SnMgO2 (Aem2), sheet, 3 layers by HSE06@PBE => ionization potential 5.4 eV